DFT results

ωB97M-V//ωB97X-D3(BJ) predicts that gaseous NbF5(PH3) (name: pentafluoro(phosphine)niobium) (remark: DFT may falsely share the charge between the ion's pieces) has an energy change on geometry relaxation after vertical ionization of the neutral (cation breaks into loosely associated fragments) of -2.08 eV.

transition-state theory on rev-vdW-DF2//r2SCAN+rVV10 predicts that the reaction O-H* + MoOCl4 → O-MoOCl3* + HCl on hydroxylated monoclinic ZrO₂(1̄11) facet bearing 4.5 bridging OH groups per square nanometer (1.33 nm² supercell, gas pressure 10 Pa) (remark: this method missed its lab check on sticking probabilities; a lower path may exist; includes a rearrangement of the surface) has an Arrhenius activation energy for reaction from the adsorbed state (250 °C) of 0.35 eV and a log10 of the forward rate constant from the adsorbed state (s⁻¹) at 250 °C of 9.5.

ωB97M-V/SMD//B3LYP-D4 predicts that the aqueous cleavage of the In-N bond of [In(OH)3-NH2]⁻ (a cluster model of InN in an alkali) by H3PO4 (3 further explicit waters, etchant at 1 mol/L, a path on which the metal first binds the new group) (remark: this method missed its lab check; includes the metal's uptake of water; the metal may hold too few waters) has an electronic complexation energy (reactant complex minus separated reactants) of -202.1 kJ mol⁻¹, an electronic energy of the first transition state (In-O bond formation) relative to the separated reactants of -193.1 kJ mol⁻¹, an E_el(intermediate) − E_el(separated reactants) with the bond intact and a new non-H2O ligand on the metal of -228.2 kJ mol⁻¹, an electronic energy of TS2 (In-N bond cleavage) relative to the separated reactants of -174.5 kJ mol⁻¹ and an electronic energy of the post-reaction complex with respect to the separated reactants of -198.2 kJ mol⁻¹.

DFT (PBEsol) predicts that the band of the antisymmetric C-H stretch of CH3 bonded to N (one mode per cell) at the reacting site after the step Si-H* + Hf(NEtMe)4 → Si-NEtMe* + HfH(NEtMe)3 on H–Si(100)(2×1) with one Si–H bond per dimer atom (slab model with a cell area of 1.2 nm²) (remark: not checked against measurements; the product may have lower forms; rough, from few k-points) has an integrated IR absorption intensity per cell, summed over both in-plane polarisations of 7.5 km/mol.

r2SCAN with a full core hole predicts that an O atom (of a hydroxyl; neighbours Ga at 1.98 Å (which has 5 O), In at 2.21 Å (5 O), In at 2.54 Å (6 O); H at 0.975 Å; 0.98 Å from the defect) at interstitial H (charge +1; as a hydroxyl; nearest metals Ga at 2.5 Å, In at 2.7 Å, In at 2.8 Å, Ga at 3.1 Å and In at 3.1 Å) in amorphous InGaZnO₄ (a-InGaZnO₄) (remark: such values missed their lab check; a learned potential made the glass) has a chemical shift of the O K absorption edge onset vs. the same atom with the defect absent of 2.01 eV and a change in oxygen K-edge X-ray absorption centroid energy from that of the same atom without the defect of 0.79 eV.

r2SCAN on r2SCAN+rVV10 geometries predicts that a surface In atom (bonded to 3 P, and to Cl of the adsorbate; 0.3 Å below the adsorbate-free surface's top heavy atom) beside reacted HCl (split into Cl (on In) and H (on P)) on bare InP(110) surface (coverage 0.68 × 10¹⁴ cm⁻²) (remark: other products may be lower) has a Bader charge on In in the ground state of 1.07 e and a QTAIM charge of In in the presence of the core hole, including the hole's charge of 1.24 e.

optB88-vdW//r2SCAN+rVV10 predicts that the reaction O-[C6H15Si]* + MoO2Cl2 → O-MoOCl2(O[C6H15Si])* at a full inhibitor layer of butyl(dimethylamino)dimethylsilane (bound by SiMe2(nBu)(NMe2) + H* → SiC6H15* + C2H7N; 2.1 per nm²), less one molecule per cell, on amorphous SiO₂ surface with an OH density of 4.1 nm⁻² (1.45 nm² periodic slab model) (remark: not checked against measurements; one patch of a glass that a learned potential made; the slab has a lower form) has a ΔE_rxn (separated reactants → adsorbed products) of -0.62 eV.

harmonic transition-state theory on rev-vdW-DF2 gives scission of surface-bound CNC(CH₃)NC into surface-bound CH₃CNC and CN on Ru(0001) (remark: this method missed its lab check on barriers) a log10 of the rate constant of the forward reaction in s⁻¹ at 200 °C of -1.8, a log10 of the rate constant of the forward reaction in s⁻¹ at 300 °C of 0.6, a log10 of the rate constant of the forward reaction in s⁻¹ at 400 °C of 2.4 and a log₁₀(k_−1/s⁻¹), reverse step, per site with θ = 1 for each reacting adsorbate, T = 300 °C of 4.0.

transition-state theory on rev-vdW-DF2//r2SCAN+rVV10 predicts that the reaction N-H* + SiPh(OMe)3 → N-SiPh(OMe)2* + MeOH (SiPh(OMe)3 = trimethoxy(phenyl)silane) on amorphous Si₃N₄ with 4.3 NH₂ and 4.3 NH per 100 Å² of surface (1.16 nm² supercell, gas pressure 10 Pa) (remark: this method missed its lab check on sticking probabilities; its edge-sharing tetrahedra may be unusually reactive; one patch of a glass that a learned potential made; the adsorbed and transition states count from slightly different forms of the surface; the slab has a lower form) has an Arrhenius activation energy for reaction from the adsorbed state (250 °C) of 1.17 eV and a log10 of the forward rate constant from the adsorbed state (s⁻¹) at 250 °C of -0.5.

PBEsol (partly with r2SCAN force constants) + T-matrix and Boltzmann transport predicts that a Nb_Hf center in monoclinic HfO₂ (charge state +1, free-carrier scattering neglected, defect concentration 1 × 10²⁰ cm⁻³, directionally averaged) (remark: the same calculation in r2SCAN missed its lab check on dopants that give free carriers; the defect's scattering is probably a little low; the host's anharmonic force constants fit less well than usual) has a reduction in lattice thermal conductivity at 300 K of 4.7 % and an additional thermal resistivity at 300 K of 3.8 m K/kW.

r2SCAN with semicore states predicts that an O atom (bonded to 3 In and 1 Zn at 1.94 to 2.21 Å) in amorphous In-Zn oxide (In:Zn = 1:1) (defect-free, quenched sample 1) (remark: such values missed their lab check; a learned potential made the glass) has a ¹⁷O QCC (C_Q) of 1.47 MHz.

PBE0-D3(BJ) on r2SCAN+rVV10 geometries predicts that the reaction Si-O + HF → Si-F + H-O of one molecule with one Si-O bond in phosphosilicate glass (PSG) with P:Si = 1:8 (Si₃₂P₄O₇₄ model) (single site chosen for a low-energy product: bond length 1.63 Å, Si under attack with 4 O neighbors, departing O with 2 Si neighbors and a bond angle of 156°) (remark: the same calculation in r2SCAN+rVV10 missed its lab check on reaction energies; the glass is a bond-switching model) has a net reaction energy E_rxn (reference: molecule in vacuum and empty glass matrix, negative values favorable) of -0.85 eV.

RPBE//rev-vdW-DF2 predicts that the dissociation of adsorbed MoO₂F₂ into adsorbed MoO₂F and F on B-precovered Mo(110) (23.2 B atoms per nm²) (periodic surface cell of 1.12 square nanometres) (remark: the reactant is unbound in this method, so this means little) has a forward activation barrier from the adsorbed reactant of 0.44 eV.

r2SCAN meta-GGA predicts that one oxygen atom introduced into the amorphous Ti₃₇Al₂₇C₃₆ structure (mean over cells, most stable site half filled in equilibrium with ideal triplet O2 gas) (remark: not checked against measurements; the glass itself settled at a site, which makes this unsure; a site's energy may be too low, if the glass itself settled; a most stable site has a host atom moved to another place, and a lower one may have been missed; a learned potential made the glass) has a log10 of the gas pressure in bar at 25 °C of -152.6, a log10 of the gas pressure in bar at 100 °C of -120.0 and a log10 of the gas pressure in bar at 400 °C of -62.4.

rev-vdW-DF2//r2SCAN+rVV10 predicts that MoO₂Cl₂ on pristine cubic (bixbyite) Y₂O₃(111) (coverage 0.52 per nm², reacted: split into MoO2Cl (on O and Y) and Cl (on Y), 1 Mo-Cl bond opened) (remark: not checked against measurements; other products may be lower) has a reactive adsorption energy from the gas (negative if exothermic) of -3.81 eV.

HSE06 at r2SCAN's lattice predicts that the F_O–V_Hf complex in zircon-type HfSiO₄ (charge state -3, Cs symmetry) has a d(F–Si) at the defect of 1.612 Å.

r2SCAN on PBEsol geometries gives silicon atoms randomly occupying tungsten lattice sites in W₂N (I4₁/amd) (c = 6.2/100 per lattice site, or 9% relative to W sites only) (remark: many defects may have changed form on relaxing) a N(E_F) of 0.43 states/(eV atom).

LAK + Boltzmann transport with a constant relaxation time predicts that LuNiAl₄ (Cmcm) (after r2SCAN structural relaxation, unit cell with a < c < b) (remark: the same calculation in r2SCAN missed its lab check on Hall coefficients for a constant mean free path; so anisotropic that a polycrystal's value can lie far from the mean) has an ordinary R_H at 295 K (H ∥ a, low-field limit, negative if electron-like) of 1.41 ×10⁻¹⁰ m³/C, a normal Hall coefficient at 295 K (low field along b, negative for n-type conduction) of 1.16 ×10⁻¹⁰ m³/C, a R_H (ordinary, B → 0, B ∥ c, T = 295 K, negative if electron-like) of 0.685 ×10⁻¹⁰ m³/C and a low-field ordinary Hall constant at 295 K, averaged over field directions (positive if hole-like) of 1.08 ×10⁻¹⁰ m³/C.

DFT (PBEsol) predicts that an O vacancy in a stack of amorphous SiO2 between Mo(110) electrodes with 1.8 more O per nm² (1.7 Å from the electrode's outer plane at interface 1, at a site bonded to 2 Mo + 1 Si, 8.9×10¹³ per cm²) (remark: one site in one model; only metastable here) has an electrons donated by the defect to the electrode (Bader) of 0.36.

r2SCAN+rVV10 predicts that polar o-ZrO₂ with 6.25% of the cations replaced by Sc and 1.56% of the O sites left vacant as compensation ((111) growth plane, +2% biaxial strain, disorder represented by a single quasi-random Zr₃₀Sc₂O₆₃ supercell) has a volume per cation of 34.63 Å3, an average polar distortion amplitude per anion, measured from the fluorite positions of 0.242 Å and a mean in-plane stress (tensile positive) of 5.8 GPa.

HSE06 hybrid DFT gives a vacancy of N in wurtzite AlN (P63mc) (charge -2, spin 1/2, about Cs symmetry, nucleus: Al with 3 N at 1.95 to 1.96 Å, 2.69 Å from the atom with the most spin, mean of 2 alike) a Voronoi atomic spin population ρ of 0.169 electrons, a l = 0 projected spin population in the atom's PAW sphere of 0.034 electrons, a net p-electron spin within the atom's projector augmented-wave sphere of 0.037 electrons and a d-orbital spin population in the atom's PAW sphere of 0.006 electrons.

ωB97M-V/SMD//B3LYP-D4 predicts that the aqueous oxidation of the Si-Si bond of SiF-Si under the dimer of a nine-atom cage cut from Si(100) and capped with H (a cluster model of silicon) by H2O2 (3 extra explicit H2O, [etchant] = 1 M, multistep oxidation pathway) (remark: this method missed its lab check) has an electronic complexation energy (reactant complex minus separated reactants) of -25.9 kJ mol⁻¹, an electronic energy change from the isolated reactants to the first TS (silicon–oxygen bond formation and hydrogen transfer) of 18.8 kJ mol⁻¹, an electronic energy of the intermediate adduct with respect to the isolated reactants of 5.1 kJ mol⁻¹, an electronic energy of the second transition state relative to the separated reactants (Si-O forms, Si-Si breaks, O-O breaks and 2 H transfers) of 29.3 kJ/mol and an electronic energy of the post-reaction complex with respect to the separated reactants of -547.5 kJ mol⁻¹.

transition-state theory on HSE06-D3(BJ)//r2SCAN+rVV10 predicts that the reaction MoF6 → MoF5* + F* on amorphous Al₂O₃ with a surface F density of 7.2 nm⁻² (1.11 nm² supercell, gas pressure 10 Pa) (remark: r2SCAN+rVV10 missed its lab check on sticking probabilities; a lower, reacted state exists; one patch of a glass that a learned potential made; the slab has a lower form) has a log10 k_r (reverse reaction, k_r in s⁻¹) at 250 °C of 10.8.

HISS gives fluorine substituting for oxygen in amorphous indium gallium zinc oxide (In:Ga:Zn = 2:1:3) (O site, d(O–Zn) = 1.98, 2.02 Å and d(O–In) = 2.07, 2.23 Å in the defect-free cell, E_F = E_CBM, chemical potentials from ½F₂ and ½O₂) (remark: a learned potential made the glass; not checked against measurements; one site in one model) an E_form, charge state +1 of -0.40 eV.

r2SCAN ΔSCF on r2SCAN+rVV10 geometries predicts that a Cl atom (in Cl3Hf; bonded to Hf) of the adsorbed product of the step HfCl4 → HfCl3* + Cl* on bare, unpassivated (101) surface of the anatase polymorph of TiO₂ (coverage 0.86 × 10¹⁴ cm⁻²) (remark: not checked against measurements; the product may have lower forms) has a ΔBE(Cl 2p3/2) vs. Cl bonded to Hf in HfCl₄(g) of -2.39 eV, an initial-state contribution to the Cl 2p3/2 core-level shift relative to Cl bonded to Hf in gas-phase HfCl₄ of -1.11 eV and a screening term in ΔE_B(Cl 2p3/2) relative to Hf-bound Cl in HfCl₄(g) of -1.28 eV.